r2SCAN meta-GGA gives TiPdSi (Pnma) a formation energy from the elements of -0.88 eV per atom. PET-MAD-S 1.6 (machine-learned potential) gives Mg2CdZnS4 (Cm) a bulk modulus of 63 GPa. WC gives Al<sub>2</sub>NP (R3m) (at 2 GPa) a theoretical bandgap of 0.00 eV. GGA-PBEsol predicts that Al<sub>3</sub>Ga<sub>3</sub>P<sub>2</sub>As<sub>4</sub> (P3m1) (remark: doubtful) has an average electron effective mass of 0.11 m_e.